First-principles data

LAK on r²SCAN+rVV10 geometries predicts that 2H-WS2 (P63/mmc) with a substitutional F_S density of 7.7×10²⁰ cm⁻³ (2.08% of the S sublattice) (bulk layered material, dopants in the neutral charge state, periodically repeated, pristine-host r2SCAN+rVV10 cell, Cs (m) point symmetry at the dopant site, without SOC) (remark: not checked against measurements; another form is close in energy, and other methods may prefer it) has a F-projected weight of the conduction-band edge of 0.7 % and a conduction-band-edge spin splitting ΔEc (minority − majority) of -0.006 eV.